Formula & Space group & Case & Functional & Remark & Result \\
\hline
AuYTe₂ & P3m1 & - & PET-OMat-S (machine-learned potential) & doubtful: it relaxed to a cell whose proportions differ from the given one's by over 8% & Hill shear modulus 6.30 GPa; Young's modulus E in the Hill approximation 16.82 GPa; single-crystal elastic constant C11 45.35 GPa; single-crystal elastic constant C12 25.19 GPa; single-crystal elastic constant C13 7.14 GPa; single-crystal elastic constant C33 15.22 GPa \\
GaAlO₃ & R3c & +1% biaxial strain in the (0001) plane & PET-MAD-S 1.6 (machine-learned potential) & - & volume 9.2 Å3/atom \\